DFT results

- bare W(110), surface W atom (bonded to 10 W, and to O of the adsorbate; 0.1 Å above the adsorbate-free surface's top heavy atom; one of 2 alike) beside the adsorbed product of the step MoO2Cl2 → MoO2Cl* + Cl*, coverage 0.88 per nm²: r2SCAN on r2SCAN+rVV10 geometries (remark: the product may have lower forms) W Bader charge (ground state) 0.37 e, final-state partial charge on W from Bader analysis, including the charge of the core hole -0.20 e, spread of the W 4f7/2 initial-state shifts across like atoms (highest minus lowest) 0.12 eV